V4MoIr5 (P4/mmm) by PET-MAD-S 1.6 (machine-learned potential) (remark: without LO-TO splitting) → highest phonon wavenumber at q = 0 (without LO–TO splitting) 292 cm^-1